Computed values

| Crystal | Space group | Method | Shortest Fe–neighbor distance in the first coordination shell [Å] | Longest center-to-vertex distance in the Fe coordination polyhedron [Å] |
|---|---|---|---|---|
| Ni2FeTe4 | C2/m, monoclinic | r2SCAN | 2.587 | 2.819 |